Simulation summary

crystal; space group; case; theory; remark; result
ordered In0.5Al0.5P0.25Sb0.75; #115; -; TPSS; -; electron effective mass 0.06 m₀
TiPd2 intermetallic; #139; +3% axial strain in the [100] direction; TASK; -; "near-Fermi-level density of states (DOS, window half-width ≈ 0.2 eV) 0.481 states/eV per atom; avg. Fermi velocity v_F 4.177 10⁵ m/s"
ScMn5 intermetallic; #191; at the lattice parameters of ScCo5; r²SCAN; -; magnetic moment 0.84 μ_B/atom
CuCoBr2I2; #1; -; r²SCAN; -; mean atomic volume 32.6 Å3/atom
K2HfHF5; #38; pressurized to 16 GPa; HSE06; -; volumetric strain -16.83 %
Na2PbSiSe4; #121; -; WC; -; electron effective mass 0.46 m₀
MnRu5 intermetallic; #38; -; r²SCAN; -; near-Fermi-level density of states (DOS, window half-width ≈ 0.2 eV) 0.869 states/eV per atom
AgCu5 intermetallic; #164; -; MACE-MPA-0 (machine-learned potential); -; "arithmetic mean of the Voigt and Reuss shear moduli 42.40 GPa; Young's modulus (Voigt–Reuss–Hill average) 113.9 GPa; c11 197.9 GPa; c12 94.95 GPa; c13 75.35 GPa; c33 201.5 GPa"
Bi2Se5 (bismuth selenide); #12; -; LDA; doubtful: it includes the strain energy of another functional's geometry; heat of formation -0.07 eV/atom
Ge3SnSe2Te2; P4mm; +1.6% uniaxial strain along [110], other dimensions held; HSE06; -; "average nearest-neighbor distance ⟨d_NN⟩ 2.712 Å; minimum first-shell distance around Sn 2.965 Å; maximum distance from Sn to its first-shell neighbors 3.149 Å"
NiNbGe2 (nickel niobium germanide); #129; in the ferromagnetic phase; OFR2; -; computed band gap E_g 0.00 eV
Zr6SnPb intermetallic; #200; -; r²SCAN; -; near-Fermi-level density of states (DOS, window half-width ≈ 0.2 eV) 1.350 states/eV per atom
NbAgCu4 intermetallic; #216; -; LDA; -; heat of formation 0.06 eV/atom
In2Ga2ZnCuO8; #6; -; r²SCAN; -; "minimum first-shell distance around O 1.923 Å; maximum distance from O to its first-shell neighbors 2.213 Å"
Pt2Zn; P63/mmc; -; PET-OMat-S (machine-learned potential); -; "c44 21.61 GPa; Poisson's ratio (Voigt–Reuss–Hill average) 0.412; polycrystalline longitudinal elastic wave velocity v_l 3.762 km s⁻¹; transverse elastic wave velocity in the polycrystal 1.452 km s⁻¹; Debye characteristic temperature from elastic data 198.1 K"
Mn3Sn intermetallic; #194; pressurized to 2 GPa; rVV10; -; computed band gap E_g 0.00 eV
Fe; #225; +1.5% strain along [111], no Poisson relaxation; WC; -; "near-Fermi-level density of states (DOS, window half-width ≈ 0.2 eV) 1.635 states/eV per atom; avg. Fermi velocity v_F 3.734 10⁵ m/s; spin polarisation in the vicinity of the Fermi level -9.21 %"
Ti2Ge3 (titanium germanide); #12; -; r²SCAN; -; near-Fermi-level density of states (DOS, window half-width ≈ 0.2 eV) 0.402 states/eV per atom
Pb4Sn3S6Se; #8; pressurized to 1 GPa; SevenNet-0 (machine-learned potential); -; mean atomic volume 26.2 Å3/atom
MgRuCuZn intermetallic; #47; +2.4% isotropic strain within the (001) plane; GGA-PBEsol; -; "near-Fermi-level density of states (DOS, window half-width ≈ 0.2 eV) 0.483 states/eV per atom; avg. Fermi velocity v_F 3.953 10⁵ m/s; E(ε) − E(0) 11.00 meV atom⁻¹; mean in-plane normal stress in the tension-positive convention 5.310 GPa"
ScCrW4; Cm; at 6 GPa; r²SCAN; -; near-Fermi-level density of states (DOS, window half-width ≈ 0.2 eV) 0.663 states/eV per atom
La2Y3LuO9; P3m1; -1.6% biaxial strain in the (10-10) plane; r²SCAN; -; mean atomic volume 14.2 Å3/atom
La2YSnSb (lanthanum yttrium tin antimonide); #26; -; PET-MAD-S 1.6 (machine-learned potential); -; bulk modulus K 51 GPa
Pb6Ge4Se4TeS5; Pm; -; r²SCAN; -; "theoretical density 6.697 g/cm3; average nearest-neighbor distance ⟨d_NN⟩ 2.727 Å; unit-cell parameter a 7.585 Å; b 4.126 Å; unit-cell edge length c 17.04 Å; lattice parameter β (conventional cell) 96.58 deg"
Ti5C4 (titanium carbide); #87; -; GFN1-xTB (tight binding); -; bulk modulus K 240 GPa
Mo5Cr intermetallic; #12; -; GGA-PBEsol; -; near-Fermi-level density of states (DOS, window half-width ≈ 0.2 eV) 0.652 states/eV per atom
Ni8FeCo intermetallic; #65; -; MACE-MPA-0 (machine-learned potential); without LO-TO splitting; highest phonon wavenumber at q = 0 (without LO–TO splitting) 263 cm^-1
Pb3CdTe4 (lead cadmium telluride); #38; -; rev-vdW-DF2; -; mean atomic volume 33.1 Å3/atom
ScCuV2O7; C2; -; r2SCAN-L; -; directionally averaged hole effective mass (harmonic mean) 3.602 m₀
ordered Ti0.125Zr0.875; #71; -; GGA-PBEsol; -; near-Fermi-level density of states (DOS, window half-width ≈ 0.2 eV) 1.170 states/eV per atom
ZrPt2Se6 (zirconium platinum selenide); #12; +2.4% isotropic strain within the (001) plane; PET-MAD-S 1.6+D3(BJ) (machine-learned potential); -; mean atomic volume 22.9 Å3/atom
MgZrRhIn; F-43m; -; r2SCAN+rVV10; -; heat of formation -0.55 eV/atom